Calculated properties

[HSE06-D3//r2SCAN+rVV10] WCl5 adsorbed on amorphous Si3N4 with 4.3 NH2 and 4.3 NH per nm², coverage 0.86 per nm², intact (remark: not checked against measurements; one small patch, and a learned potential made the glass; the surface is metastable, as it has a lower form; a bond of the surface opens): E_slab+ads − E_slab − E_ads,free = -2.61 eV
[RPBE//rev-vdW-DF2] IrF5 on Ir(111) (remark: the same calculation in rev-vdW-DF2 missed its lab check): chemisorption or physisorption energy (negative if bound) = -2.15 eV, energy of formation from Ir(s), HF(g) and H2(g) = 3.97 eV
[rev-vdW-DF2] AlH3(N(CH3)3) adsorbate on W(110) (remark: this method missed its lab check): chemisorption or physisorption energy (negative if bound) = -3.84 eV, formation energy relative to Al(s), CH4(g), NH3(g) and H2(g) = -1.23 eV
[ωB97M-V//r2SCAN+rVV10] MoCl5 on the unpassivated (111) face of bixbyite-phase Y2O3, coverage 0.52 × 10¹⁴ cm⁻², molecular state (remark: not checked against measurements; at best metastable, as a reacted form is lower in r2SCAN+rVV10): E_slab+ads − E_slab − E_ads,free = -4.46 eV
[RPBE//rev-vdW-DF2] SiH3Cl adsorbed on the Si-terminated (111) face of CoSi2 after preadsorption of 5.4 SiCl species per nm², supercell area of 1.12 nm² (remark: the same calculation in rev-vdW-DF2 missed its lab check on clean surfaces): chemisorption or physisorption energy (negative if bound) = 0.22 eV, ΔΔE_ads vs. clean surface (positive = weaker binding) = 0.08 eV
[HSE06-D3//r2SCAN+rVV10] HfI4/Si(100)-(2×1)-Cl (one Cl bonded to each dimer atom), coverage 0.85 × 10¹⁴ cm⁻², molecular state (remark: not checked against measurements; at best metastable, as a reacted form is lower in r2SCAN+rVV10): E_slab+ads − E_slab − E_ads,free = -0.65 eV
[rev-vdW-DF2] SiI(CH3)3 on Mo(110) (remark: this method missed its lab check): chemisorption or physisorption energy (negative if bound) = -1.13 eV, formation energy ΔEf with respect to gaseous CH4, SiH4, HI and H2 = -1.34 eV
[RPBE] adsorbed NH3 on clean NiAl(110), coverage 1.08 × 10¹⁴ cm⁻², molecular state (remark: the same calculation in r2SCAN+rVV10 missed its lab check): E_slab+ads − E_slab − E_ads,free = -0.51 eV
[r2SCAN+rVV10//rev-vdW-DF2] NH3 adsorbed on Ru(0001) (remark: the same calculation in rev-vdW-DF2 missed its lab check): chemisorption or physisorption energy (negative if bound) = -1.30 eV
[HSE06-D3//r2SCAN+rVV10] TaCl5 adsorbed on bare anatase TiO2(101), coverage 0.86 per nm², intact (remark: not checked against measurements): E_slab+ads − E_slab − E_ads,free = -2.39 eV
[RPBE] Cl atom adsorbed on bare TaC(100), surface coverage 0.78 /nm² (remark: the same calculation in r2SCAN+rVV10 missed its lab check): E_slab+ads − E_slab − E_ads,free = -3.51 eV, adsorption energy using one-half the total energy of free Cl2 as the zero = -2.21 eV
[r2SCAN+rVV10//rev-vdW-DF2] MoOI4(ads) on the mixed Mo–Si termination of tetragonal MoSi2(110) (remark: the same calculation in rev-vdW-DF2 missed its lab check): chemisorption or physisorption energy (negative if bound) = -6.81 eV, formation energy relative to Mo(s), HI(g), H2O(g) and H2(g) = -7.71 eV